DFT results

bare MgO(100), Xe atom (no bond to the surface) of reacted XeF2 (split into Xe (with no bond to the surface) and 2 × F (on Mg)), coverage 0.71 per nm² / HSE06 ΔSCF on r²SCAN+rVV10 geometries (remark: not checked against measurements; other products may be lower) / core-level Xe 3d5/2 binding-energy shift (relative to Xe bonded to 2 F in gaseous XeF2): -4.70 eV
bare Pt(111), Xe atom (bonded to Pt of the surface) of reacted XeF2 (split into Xe (on Pt) and 2 × F (on Pt)), coverage 0.94 per nm² / PBEsol ΔSCF on r²SCAN+rVV10 geometries (remark: not checked against measurements; other products may be lower) / core-level Xe 3d5/2 binding-energy shift (relative to Xe bonded to 2 F in gaseous XeF2, after adding the adsorbate-free surface's work function): -4.96 eV